Calculated properties

Hf2TiSiO8 (I-4m2) was studied in DFT (LDA) (remark: doubtful: it includes the strain energy of another functional's geometry), where its ΔE_mix vs. I41/amd HfSiO4 and I41/amd HfTiO4 equals 10.71 meV per atom.